Relaxed structures from a DFT study of the reaction N-Ta(NMe2)4* + H → N-Ta(NMe2)3(NMeCH2)* + H2 (hydrogen abstraction by a radical; following N-H* + Ta(NMe2)5 → N-Ta(NMe2)4* + HNMe2; the grafted Ta is bonded to one N of the surface) on θ-TaN(0001), with a full layer of NH in the places of the next N

They can include metastable forms and reference structures, such as a clean host or a free molecule. Learned potentials proposed many of the starting structures, and made any amorphous part.

A slab (C8H35N52Ta49, net moment 0.8 μB), relaxed in r2SCAN+rVV10 with the first 36 atoms held:
144
Lattice="10.1499 0 0 -5.0749 8.79 0 0 0 27.5" pbc="T T F"
Ta 0 0 6
Ta 5.075 0 6
Ta 2.537 1.465 6
Ta 7.612 1.465 6
Ta 0 2.93 6
Ta 5.075 2.93 6
Ta -2.537 4.395 6
Ta 2.537 4.395 6
Ta 0 5.86 6
Ta 5.075 5.86 6
Ta -2.537 7.325 6
Ta 2.537 7.325 6
N 3.383 0 7.44
N 8.458 0 7.44
N 0.846 1.465 7.44
N 5.921 1.465 7.44
N -1.692 2.93 7.44
N 3.383 2.93 7.44
N 0.846 4.395 7.44
N 5.921 4.395 7.44
N -1.692 5.86 7.44
N 3.383 5.86 7.44
N -4.229 7.325 7.44
N 0.846 7.325 7.44
Ta 0 0 8.88
Ta 5.075 0 8.88
Ta 2.537 1.465 8.88
Ta 7.612 1.465 8.88
Ta 0 2.93 8.88
Ta 5.075 2.93 8.88
Ta -2.537 4.395 8.88
Ta 2.537 4.395 8.88
Ta 0 5.86 8.88
Ta 5.075 5.86 8.88
Ta -2.537 7.325 8.88
Ta 2.537 7.325 8.88
N 3.383 -0.001 10.313
N 8.459 0.001 10.313
N 0.846 1.465 10.314
N 5.921 1.465 10.315
N -1.692 2.931 10.316
N 3.384 2.931 10.313
N 0.845 4.395 10.314
N 5.922 4.394 10.315
N -1.693 5.858 10.315
N 3.383 5.86 10.312
N -4.228 7.325 10.314
N 0.845 7.325 10.313
Ta 0.003 0.002 11.767
Ta 2.539 1.465 11.769
Ta 7.612 1.466 11.77
Ta -0.001 2.932 11.768
Ta 5.077 2.929 11.77
Ta -2.537 4.395 11.78
Ta 2.537 4.397 11.766
Ta -0.004 5.861 11.772
Ta 5.078 5.86 11.763
Ta -2.535 7.323 11.773
Ta 2.536 7.326 11.765
Ta -0.002 8.787 11.769
N 8.459 -0.001 13.171
N 0.851 1.468 13.17
N 5.92 1.462 13.173
N -1.695 2.941 13.185
N 3.383 2.929 13.172
N 0.842 4.402 13.168
N 5.931 4.396 13.181
N -1.699 5.853 13.188
N 3.381 5.865 13.164
N -4.221 7.326 13.167
N 0.845 7.316 13.173
N -1.696 8.785 13.177
Ta 2.541 1.468 14.632
Ta 7.594 1.464 14.637
Ta 5.086 2.911 14.636
Ta 0.009 2.956 14.63
Ta 2.52 4.401 14.636
Ta -0.022 5.86 14.65
Ta 5.09 5.877 14.613
Ta 2.536 7.33 14.623
Ta -5.057 8.781 14.64
Ta -0.006 8.775 14.636
Ta -2.536 4.399 14.691
Ta -2.53 7.313 14.658
N 0.861 4.396 15.842
N 3.394 5.854 15.845
N 5.904 7.326 15.84
N 3.372 0.016 15.865
N 8.471 0.005 15.86
N 0.833 1.469 15.855
N 5.914 1.451 15.857
N -1.666 2.893 15.872
N 3.389 2.947 15.862
N 5.869 4.406 15.867
N 0.87 7.312 15.859
N -1.692 5.858 16.067
H 6.005 7.159 16.847
H 3.305 0.051 16.872
H 5.911 1.449 16.865
H 0.808 1.468 16.867
H -1.549 2.815 16.872
H 3.379 2.975 16.875
H 0.713 4.502 16.852
H 5.696 4.525 16.855
H 3.417 5.846 16.857
H 0.985 7.206 16.857
H 3.416 8.788 16.873
H 6.671 3.054 17.496
H 0.082 8.626 17.578
Ta -1.714 5.822 18.033
H 1.223 3.089 18.395
H -4.67 8.533 18.378
H 2.227 5.144 18.486
H -2.923 8.751 18.55
H -0.522 2.878 18.623
C 6.88 3.043 18.558
N 0.13 4.893 18.591
H 4.481 6.489 18.577
N -3.569 6.733 18.581
C -0.158 8.603 18.636
H 7.404 2.099 18.795
H 5.397 4.992 18.815
H 1.32 6.637 18.767
H 4.382 0.747 18.884
C 0.333 3.487 18.911
N 7.676 4.18 18.945
C -3.766 8.146 18.877
C 1.347 5.574 18.994
C 5.383 6.055 19.042
N -0.96 7.453 18.974
H 5.923 3.003 19.108
H 0.783 8.63 19.212
H 0.508 3.338 19.989
H -3.911 8.316 19.956
H 1.538 5.466 20.076
H 5.241 6.164 20.131
C -2.279 4.145 20.385
C -1.177 7.446 20.412
H 8.122 3.127 20.711
H -1.457 4.79 20.695
H -2.009 6.797 20.689
H -1.427 8.456 20.765
H 6.961 4.449 20.925
H -0.278 7.118 20.956

A slab (C8H35N52Ta49, net moment 0.2 μB), relaxed in r2SCAN+rVV10 with the first 36 atoms held:
144
Lattice="10.1499 0 0 -5.0749 8.79 0 0 0 27.5" pbc="T T F"
Ta 0 0 6
Ta 5.075 0 6
Ta 2.537 1.465 6
Ta 7.612 1.465 6
Ta 0 2.93 6
Ta 5.075 2.93 6
Ta -2.537 4.395 6
Ta 2.537 4.395 6
Ta 0 5.86 6
Ta 5.075 5.86 6
Ta -2.537 7.325 6
Ta 2.537 7.325 6
N 3.383 0 7.44
N 8.458 0 7.44
N 0.846 1.465 7.44
N 5.921 1.465 7.44
N -1.692 2.93 7.44
N 3.383 2.93 7.44
N 0.846 4.395 7.44
N 5.921 4.395 7.44
N -1.692 5.86 7.44
N 3.383 5.86 7.44
N -4.229 7.325 7.44
N 0.846 7.325 7.44
Ta 0 0 8.88
Ta 5.075 0 8.88
Ta 2.537 1.465 8.88
Ta 7.612 1.465 8.88
Ta 0 2.93 8.88
Ta 5.075 2.93 8.88
Ta -2.537 4.395 8.88
Ta 2.537 4.395 8.88
Ta 0 5.86 8.88
Ta 5.075 5.86 8.88
Ta -2.537 7.325 8.88
Ta 2.537 7.325 8.88
N 0.846 1.465 10.315
N 5.921 1.466 10.313
N -1.692 2.931 10.313
N 3.383 2.929 10.314
N 0.845 4.395 10.314
N 5.922 4.395 10.314
N -1.693 5.862 10.315
N 3.383 5.859 10.314
N -4.228 7.325 10.316
N 0.845 7.323 10.314
N -1.693 8.789 10.315
N 3.384 8.789 10.313
Ta 0.002 0.001 11.77
Ta 2.535 1.464 11.77
Ta 7.614 1.465 11.765
Ta -0.002 2.933 11.769
Ta 5.077 2.929 11.766
Ta -2.535 4.399 11.772
Ta 2.536 4.394 11.769
Ta -0.003 5.859 11.773
Ta 5.078 5.86 11.768
Ta -2.537 7.325 11.78
Ta 2.538 7.322 11.767
Ta -0.001 8.788 11.763
N 0.844 1.468 13.173
N 5.926 1.464 13.164
N 3.382 2.931 13.172
N 8.45 2.936 13.174
N 0.844 4.402 13.177
N 5.929 4.395 13.169
N -1.695 5.869 13.187
N 3.383 5.855 13.171
N -4.218 7.323 13.184
N 0.844 7.318 13.167
N -1.696 8.781 13.18
N 3.382 8.789 13.171
Ta 0.01 0.018 14.637
Ta 2.516 1.466 14.636
Ta 7.617 1.457 14.623
Ta -0.012 2.942 14.637
Ta 5.091 2.938 14.635
Ta 2.531 4.392 14.632
Ta 5.095 5.844 14.629
Ta 2.519 7.316 14.64
Ta 0.011 8.768 14.613
Ta -2.526 4.415 14.65
Ta -0.014 5.86 14.658
Ta -2.533 7.323 14.691
N 5.91 1.462 15.845
N 5.909 4.381 15.841
N 0.854 7.335 15.841
N 3.42 0.041 15.866
N 0.837 1.478 15.858
N 3.398 2.922 15.861
N 8.431 2.914 15.859
N 0.863 4.395 15.866
N 3.396 5.864 15.854
N 5.877 7.321 15.871
N 3.386 8.774 15.862
N -1.695 5.86 16.067
H 0.657 7.329 16.847
H 3.607 0.131 16.855
H 0.838 1.48 16.866
H 5.888 1.455 16.857
H 3.43 2.921 16.873
H 8.28 2.87 16.856
H 0.932 4.435 16.872
H 6.067 4.454 16.851
H 3.413 5.877 16.867
H 5.749 7.253 16.87
H 3.371 8.761 16.875
H 1.845 0.017 17.494
H -0.186 2.938 17.575
Ta -1.713 5.895 18.033
H 4.6 4.727 18.401
H 2.114 7.09 18.371
H 5.876 2.826 18.485
H 5.918 0.194 18.564
C -0.088 3.154 18.633
N 6.709 4.766 18.594
H 1.426 5.471 18.551
H 5.294 6.342 18.631
N 0.005 7.042 18.582
C -3.34 8.634 18.557
H 4.166 0.147 18.823
H 7.622 2.863 18.772
H -4.419 8.652 18.798
H 0.989 3.147 18.882
C 5.392 5.296 18.916
C 1.328 6.505 18.875
N -2.751 7.377 18.945
C 6.688 3.371 18.996
N -0.68 4.424 18.973
C 0.022 8.42 19.039
H 2.18 0.694 19.103
H -0.537 2.325 19.206
H 5.176 5.217 19.994
H 1.55 6.548 19.954
H 6.494 3.259 20.076
H 0.199 8.49 20.127
C -0.576 4.614 20.411
C -2.875 7.228 20.385
H -0.715 5.659 20.688
H -2.73 6.192 20.696
H -3.879 7.524 20.715
H 0.42 4.317 20.764
H -2.152 7.861 20.922
H -1.314 4.004 20.954

A slab (C8H35N52Ta49, net moment 0.2 μB), relaxed in r2SCAN+rVV10 with the first 36 atoms held:
144
Lattice="10.1499 0 0 -5.0749 8.79 0 0 0 27.5" pbc="T T F"
Ta 0 0 6
Ta 5.075 0 6
Ta 2.537 1.465 6
Ta 7.612 1.465 6
Ta 0 2.93 6
Ta 5.075 2.93 6
Ta -2.537 4.395 6
Ta 2.537 4.395 6
Ta 0 5.86 6
Ta 5.075 5.86 6
Ta -2.537 7.325 6
Ta 2.537 7.325 6
N 3.383 0 7.44
N 8.458 0 7.44
N 0.846 1.465 7.44
N 5.921 1.465 7.44
N -1.692 2.93 7.44
N 3.383 2.93 7.44
N 0.846 4.395 7.44
N 5.921 4.395 7.44
N -1.692 5.86 7.44
N 3.383 5.86 7.44
N -4.229 7.325 7.44
N 0.846 7.325 7.44
Ta 0 0 8.88
Ta 5.075 0 8.88
Ta 2.537 1.465 8.88
Ta 7.612 1.465 8.88
Ta 0 2.93 8.88
Ta 5.075 2.93 8.88
Ta -2.537 4.395 8.88
Ta 2.537 4.395 8.88
Ta 0 5.86 8.88
Ta 5.075 5.86 8.88
Ta -2.537 7.325 8.88
Ta 2.537 7.325 8.88
N 3.382 -0.001 10.314
N 8.457 -0.001 10.313
N 0.846 1.465 10.314
N 5.921 1.465 10.312
N -1.692 2.931 10.314
N 3.382 2.93 10.314
N 0.845 4.396 10.316
N 5.922 4.396 10.313
N -1.689 5.861 10.315
N 3.383 5.86 10.315
N -4.229 7.325 10.313
N 0.845 7.323 10.315
Ta 2.534 1.464 11.768
Ta 7.611 1.466 11.766
Ta -0.002 2.932 11.767
Ta 5.075 2.932 11.765
Ta -2.536 4.399 11.772
Ta 2.537 4.397 11.77
Ta 0 5.859 11.78
Ta 5.078 5.861 11.769
Ta -2.537 7.322 11.773
Ta 2.538 7.323 11.769
Ta -0.001 8.787 11.764
Ta 5.074 8.789 11.768
N 8.458 0 13.172
N 0.842 1.462 13.17
N 5.918 1.469 13.165
N 3.383 2.93 13.172
N 8.453 2.936 13.168
N 0.839 4.403 13.184
N 5.929 4.392 13.173
N -1.682 5.863 13.187
N 3.387 5.859 13.173
N -4.222 7.327 13.177
N 0.839 7.316 13.18
N -1.697 8.783 13.168
Ta 2.53 1.445 14.64
Ta 7.617 1.484 14.636
Ta -0.029 2.935 14.629
Ta 5.076 2.941 14.623
Ta -2.527 4.415 14.65
Ta 2.548 4.411 14.637
Ta 5.092 5.86 14.637
Ta 2.549 7.305 14.636
Ta -0.019 8.78 14.613
Ta 5.068 8.789 14.631
Ta -0.004 5.859 14.691
Ta -2.531 7.313 14.658
N 3.393 0.02 15.838
N 5.913 1.453 15.844
N 8.448 2.919 15.843
N 8.438 0.003 15.863
N 0.848 1.477 15.855
N 3.375 2.916 15.859
N 0.866 4.352 15.872
N 5.92 4.369 15.86
N 3.4 5.858 15.858
N -4.237 7.345 15.866
N 0.861 7.374 15.866
N -1.69 5.861 16.067
H -1.59 8.645 16.846
H 8.418 0.023 16.876
H 5.9 1.429 16.856
H 0.869 1.498 16.867
H 3.376 2.888 16.872
H -1.715 3.099 16.853
H 0.874 4.211 16.872
H 5.95 4.21 16.856
H 3.401 5.858 16.866
H -4.233 7.42 16.872
H 0.841 7.587 16.854
H 1.63 6.002 17.492
H 5.177 5.712 17.573
Ta -1.649 5.863 18.033
H 2.541 0.985 18.376
H -0.731 1.961 18.392
H 7.126 2.113 18.464
H 4.818 0.833 18.567
H 0.315 3.371 18.634
N -1.758 3.803 18.593
C 1.537 5.828 18.556
C 5.314 5.897 18.632
N -1.518 7.926 18.584
H -3.591 8.367 18.55
H 6.288 3.64 18.775
H 2.093 4.905 18.803
H 0.579 8.084 18.831
C 2.428 0.009 18.877
C -0.639 2.928 18.914
N 0.154 5.709 18.945
H 4.769 6.823 18.889
C 7.195 3.081 18.989
N -3.439 6.019 18.974
C -0.336 8.631 19.043
H 2.049 6.643 19.096
H 4.822 5.088 19.199
H 2.352 0.221 19.956
H -0.602 2.696 19.991
H 4.708 0.032 20.13
H 7.198 2.844 20.066
C 0.086 5.53 20.386
C -3.326 6.198 20.412
H 0.85 4.813 20.717
H -0.88 5.132 20.696
H -2.355 6.608 20.689
H 6.063 6.905 20.769
H 0.267 6.474 20.921
H 6.674 5.25 20.952

A slab (C8H35N52Ta49, net moment 0.6 μB), relaxed in r2SCAN+rVV10 with the first 36 atoms held:
144
Lattice="10.1499 0 0 -5.0749 8.79 0 0 0 27.5" pbc="T T F"
Ta 0 0 6
Ta 5.075 0 6
Ta 2.537 1.465 6
Ta 7.612 1.465 6
Ta 0 2.93 6
Ta 5.075 2.93 6
Ta -2.537 4.395 6
Ta 2.537 4.395 6
Ta 0 5.86 6
Ta 5.075 5.86 6
Ta -2.537 7.325 6
Ta 2.537 7.325 6
N 3.383 0 7.44
N 8.458 0 7.44
N 0.846 1.465 7.44
N 5.921 1.465 7.44
N -1.692 2.93 7.44
N 3.383 2.93 7.44
N 0.846 4.395 7.44
N 5.921 4.395 7.44
N -1.692 5.86 7.44
N 3.383 5.86 7.44
N -4.229 7.325 7.44
N 0.846 7.325 7.44
Ta 0 0 8.88
Ta 5.075 0 8.88
Ta 2.537 1.465 8.88
Ta 7.612 1.465 8.88
Ta 0 2.93 8.88
Ta 5.075 2.93 8.88
Ta -2.537 4.395 8.88
Ta 2.537 4.395 8.88
Ta 0 5.86 8.88
Ta 5.075 5.86 8.88
Ta -2.537 7.325 8.88
Ta 2.537 7.325 8.88
N 0.845 1.465 10.315
N 5.921 1.466 10.312
N -1.692 2.931 10.313
N 3.383 2.929 10.314
N 0.845 4.395 10.314
N 5.922 4.395 10.315
N -1.693 5.862 10.316
N 3.383 5.86 10.313
N -4.228 7.325 10.316
N 0.846 7.324 10.314
N -1.693 8.789 10.315
N 3.384 8.789 10.314
Ta 0.002 0 11.77
Ta 2.535 1.464 11.769
Ta 7.614 1.464 11.766
Ta -0.002 2.933 11.769
Ta 5.076 2.929 11.766
Ta -2.535 4.399 11.772
Ta 2.536 4.395 11.768
Ta -0.003 5.859 11.773
Ta 5.078 5.86 11.768
Ta -2.538 7.326 11.78
Ta 2.538 7.321 11.767
Ta -0.001 8.788 11.763
N 0.843 1.468 13.173
N 5.925 1.462 13.166
N 3.383 2.931 13.171
N 8.453 2.936 13.176
N 0.843 4.401 13.178
N 5.927 4.396 13.171
N -1.694 5.87 13.187
N 3.385 5.853 13.171
N -4.217 7.323 13.185
N 0.843 7.319 13.167
N -1.696 8.782 13.181
N 3.382 8.789 13.171
Ta 0.011 0.016 14.637
Ta 7.622 1.446 14.624
Ta 2.513 1.466 14.636
Ta -0.01 2.942 14.637
Ta 5.073 2.944 14.636
Ta 2.537 4.389 14.631
Ta 5.094 5.839 14.63
Ta 2.52 7.317 14.64
Ta 0.011 8.767 14.615
Ta -2.518 4.428 14.651
Ta -0.015 5.861 14.658
Ta -2.533 7.325 14.691
N 5.914 1.473 15.844
N 5.919 4.372 15.839
N 0.857 7.336 15.842
N 3.42 0.043 15.869
N 0.835 1.477 15.859
N 3.392 2.917 15.863
N 8.42 2.915 15.856
N 0.864 4.398 15.866
N 3.392 5.867 15.856
N 5.877 7.319 15.873
N 3.389 8.773 15.862
N -1.694 5.859 16.065
H 6.084 4.44 16.849
H 0.662 7.326 16.848
H 3.604 0.138 16.857
H 0.838 1.478 16.867
H 5.903 1.472 16.856
H 3.432 2.91 16.875
H 8.265 2.877 16.853
H 0.928 4.441 16.872
H 3.404 5.885 16.868
H 5.749 7.258 16.873
H 3.371 8.765 16.875
H 1.844 0.014 17.496
H -0.191 2.938 17.57
Ta -1.71 5.895 18.034
H 4.605 4.732 18.388
H 2.119 7.083 18.374
H 5.877 2.826 18.491
H 5.921 0.189 18.553
C -0.091 3.151 18.628
N 6.713 4.767 18.595
H 1.429 5.464 18.554
H 5.3 6.345 18.626
N 0.01 7.038 18.584
C -3.335 8.635 18.56
H 4.171 0.143 18.826
H 7.623 2.862 18.783
H -4.413 8.654 18.807
H 0.985 3.14 18.878
C 5.395 5.298 18.91
C 1.331 6.498 18.878
N -2.746 7.377 18.947
C 6.689 3.373 19.002
N -0.679 4.422 18.972
C 0.029 8.417 19.037
H 2.189 0.695 19.101
H -0.544 2.321 19.199
H 5.173 5.217 19.987
H 1.553 6.543 19.956
H 6.492 3.266 20.083
H 0.216 8.49 20.122
C -0.576 4.608 20.41
C -2.865 7.227 20.387
H -0.707 5.654 20.689
H -2.725 6.191 20.696
H -3.868 7.529 20.72
H 0.418 4.303 20.764
H -2.138 7.856 20.922
H -1.319 4.003 20.952

A slab (C8H34N52Ta49, net moment 1.6 μB), relaxed in r2SCAN+rVV10 with the first 36 atoms held:
143
Lattice="10.1499 0 0 -5.0749 8.79 0 0 0 27.5" pbc="T T F"
Ta 0 0 6
Ta 5.075 0 6
Ta 2.537 1.465 6
Ta 7.612 1.465 6
Ta 0 2.93 6
Ta 5.075 2.93 6
Ta -2.537 4.395 6
Ta 2.537 4.395 6
Ta 0 5.86 6
Ta 5.075 5.86 6
Ta -2.537 7.325 6
Ta 2.537 7.325 6
N 3.383 0 7.44
N 8.458 0 7.44
N 0.846 1.465 7.44
N 5.921 1.465 7.44
N -1.692 2.93 7.44
N 3.383 2.93 7.44
N 0.846 4.395 7.44
N 5.921 4.395 7.44
N -1.692 5.86 7.44
N 3.383 5.86 7.44
N -4.229 7.325 7.44
N 0.846 7.325 7.44
Ta 0 0 8.88
Ta 5.075 0 8.88
Ta 2.537 1.465 8.88
Ta 7.612 1.465 8.88
Ta 0 2.93 8.88
Ta 5.075 2.93 8.88
Ta -2.537 4.395 8.88
Ta 2.537 4.395 8.88
Ta 0 5.86 8.88
Ta 5.075 5.86 8.88
Ta -2.537 7.325 8.88
Ta 2.537 7.325 8.88
N 8.458 0 10.315
N 0.846 1.465 10.314
N 5.922 1.466 10.314
N -1.691 2.93 10.314
N 3.383 2.93 10.315
N 0.846 4.395 10.315
N 5.921 4.395 10.314
N -1.692 5.861 10.316
N 3.382 5.86 10.314
N -4.228 7.325 10.315
N 0.846 7.324 10.314
N -1.693 8.789 10.314
Ta 0.002 0 11.768
Ta 2.536 1.463 11.767
Ta 7.613 1.467 11.768
Ta -0.002 2.933 11.768
Ta 5.076 2.93 11.767
Ta -2.537 4.398 11.771
Ta 2.537 4.395 11.769
Ta -0.002 5.86 11.772
Ta 5.077 5.861 11.766
Ta -2.538 7.326 11.777
Ta 2.538 7.324 11.767
Ta -0.001 8.789 11.764
N 8.455 0.002 13.172
N 0.845 1.466 13.168
N 5.925 1.464 13.17
N -1.694 2.936 13.177
N 3.384 2.934 13.171
N 0.844 4.4 13.178
N 5.926 4.398 13.162
N -1.696 5.867 13.183
N 3.383 5.856 13.174
N -4.219 7.321 13.18
N 0.841 7.323 13.162
N -1.694 8.779 13.178
Ta 0.014 0.014 14.631
Ta 2.518 1.46 14.63
Ta 7.619 1.457 14.635
Ta 0 2.929 14.631
Ta 5.073 2.941 14.645
Ta 2.546 4.38 14.637
Ta 5.089 5.837 14.624
Ta 2.527 7.338 14.645
Ta 0.011 8.767 14.617
Ta -2.542 4.432 14.669
Ta -0.023 5.876 14.668
Ta -2.531 7.314 14.686
N 0.844 1.47 15.85
N 5.913 4.372 15.833
N 0.86 7.325 15.832
N 3.421 0.039 15.867
N 5.917 1.467 15.853
N 3.385 2.912 15.865
N 8.463 2.913 15.855
N 0.856 4.392 15.857
N 3.378 5.867 15.854
N 5.871 7.316 15.871
N 3.395 8.78 15.863
N -1.678 5.834 15.984
H 3.574 0.165 16.857
H 0.856 1.448 16.857
H 5.907 1.466 16.865
H 3.41 2.916 16.877
H -1.711 2.968 16.864
H 0.815 4.433 16.866
H 6.102 4.559 16.864
H 3.37 5.887 16.867
H 0.591 7.287 16.856
H 5.703 7.273 16.866
H 3.382 8.76 16.876
H -3.252 8.698 17.516
H 0.056 2.771 17.776
Ta -1.783 5.99 18.118
H 5.571 2.998 18.409
N 6.519 4.889 18.428
H 1.383 5.456 18.436
H 2.164 7.047 18.426
N 0.048 7.095 18.434
H 7.341 2.94 18.469
H 4.412 4.955 18.565
H 5.208 6.542 18.636
C -3.333 8.676 18.597
H 4.281 0.237 18.678
H 6.055 0.188 18.661
C -0.127 3.139 18.785
C 6.469 3.488 18.82
N -0.825 4.394 18.764
C 1.308 6.472 18.816
C 5.298 5.499 18.933
H -4.407 8.743 18.857
H 2.2 0.811 18.996
C 0.072 8.441 18.982
N -2.728 7.492 19.157
H -0.699 2.379 19.339
H 0.84 3.238 19.302
H 6.415 3.376 19.913
H 1.425 6.436 19.909
C -1.192 5.011 19.986
H 5.257 5.465 20.032
H 0.085 8.427 20.083
H -1.927 4.469 20.592
H -0.378 5.427 20.588
C -2.886 7.557 20.597
H -3.944 7.711 20.865
H -2.331 8.414 21.014
H -2.533 6.652 21.079

A slab (C8H34N52Ta49, net moment 0.9 μB), relaxed in r2SCAN+rVV10 with the first 36 atoms held:
143
Lattice="10.1499 0 0 -5.0749 8.79 0 0 0 27.5" pbc="T T F"
Ta 0 0 6
Ta 5.075 0 6
Ta 2.537 1.465 6
Ta 7.612 1.465 6
Ta 0 2.93 6
Ta 5.075 2.93 6
Ta -2.537 4.395 6
Ta 2.537 4.395 6
Ta 0 5.86 6
Ta 5.075 5.86 6
Ta -2.537 7.325 6
Ta 2.537 7.325 6
N 3.383 0 7.44
N 8.458 0 7.44
N 0.846 1.465 7.44
N 5.921 1.465 7.44
N -1.692 2.93 7.44
N 3.383 2.93 7.44
N 0.846 4.395 7.44
N 5.921 4.395 7.44
N -1.692 5.86 7.44
N 3.383 5.86 7.44
N -4.229 7.325 7.44
N 0.846 7.325 7.44
Ta 0 0 8.88
Ta 5.075 0 8.88
Ta 2.537 1.465 8.88
Ta 7.612 1.465 8.88
Ta 0 2.93 8.88
Ta 5.075 2.93 8.88
Ta -2.537 4.395 8.88
Ta 2.537 4.395 8.88
Ta 0 5.86 8.88
Ta 5.075 5.86 8.88
Ta -2.537 7.325 8.88
Ta 2.537 7.325 8.88
N 3.383 0 10.314
N 8.459 0.001 10.315
N 0.846 1.465 10.315
N 5.921 1.465 10.314
N -1.692 2.93 10.316
N 3.384 2.93 10.315
N 0.846 4.395 10.315
N 5.921 4.394 10.316
N -1.693 5.859 10.315
N 3.383 5.86 10.313
N -4.229 7.326 10.314
N 0.846 7.325 10.313
Ta 0.002 0.002 11.768
Ta 2.538 1.465 11.769
Ta 7.611 1.466 11.77
Ta -0.002 2.933 11.769
Ta 5.077 2.929 11.77
Ta -2.538 4.395 11.777
Ta 2.538 4.396 11.767
Ta -0.002 5.86 11.768
Ta 5.078 5.86 11.766
Ta -2.536 7.325 11.77
Ta 2.538 7.326 11.765
Ta -0.002 8.787 11.768
N 0.847 1.472 13.174
N 5.919 1.46 13.172
N -1.694 2.943 13.185
N 3.381 2.929 13.172
N 0.839 4.396 13.164
N 5.932 4.398 13.181
N -1.697 5.855 13.177
N 3.387 5.863 13.169
N -4.224 7.322 13.164
N 0.844 7.319 13.17
N -1.694 8.785 13.175
N 3.385 8.788 13.169
Ta 2.545 1.48 14.632
Ta 7.593 1.464 14.637
Ta 5.085 2.908 14.637
Ta 0.008 2.96 14.643
Ta 2.525 4.386 14.641
Ta 5.092 5.881 14.629
Ta 2.551 7.341 14.623
Ta -0.005 8.777 14.632
Ta 5.078 8.777 14.642
Ta -2.531 4.41 14.685
Ta -0.04 5.859 14.653
Ta -2.522 7.298 14.662
N 0.87 4.415 15.834
N 3.378 5.855 15.849
N -4.237 7.345 15.834
N 0.882 7.31 15.846
N 3.371 0.023 15.86
N 8.466 0.013 15.859
N 5.915 1.448 15.856
N 0.844 1.461 15.856
N 3.394 2.943 15.862
N 8.472 2.893 15.87
N 5.873 4.394 15.863
N -1.687 5.873 15.986
H 0.995 7.19 16.843
H 8.492 0.009 16.872
H 3.295 0.061 16.868
H 5.899 1.404 16.864
H 0.823 1.457 16.868
H -1.643 2.893 16.881
H 3.379 2.975 16.874
H 5.812 4.454 16.869
H 0.681 4.593 16.861
H 3.379 5.836 16.861
H -4.052 7.205 16.86
H 0.038 8.498 17.62
H 6.509 2.821 17.734
Ta -1.707 5.902 18.138
H 1.243 3.068 18.392
N 0.199 4.905 18.436
H -4.634 8.729 18.44
H -0.522 2.92 18.518
H 4.446 6.716 18.458
N -3.597 6.887 18.472
H 2.203 0.084 18.599
H 5.314 5.174 18.579
H 1.424 6.63 18.629
H 2.292 5.087 18.668
C -0.142 8.576 18.688
C 6.795 3.064 18.756
C 0.335 3.512 18.833
N 7.611 4.245 18.787
H 4.445 0.764 18.866
C 5.332 6.218 18.885
C -3.734 8.276 18.889
C 1.361 5.597 18.968
H 7.339 2.206 19.181
N -0.954 7.494 19.19
H 0.835 8.633 19.202
H 5.886 3.188 19.364
H 0.435 3.408 19.924
C -2.183 4.839 20.021
H 5.204 6.245 19.979
H -3.85 8.361 19.98
H 1.35 5.616 20.069
H -1.378 4.366 20.59
C -1.123 7.691 20.617
H 7.124 5.144 20.652
H -1.399 8.734 20.834
H -1.89 7.035 21.018
H -0.184 7.492 21.157
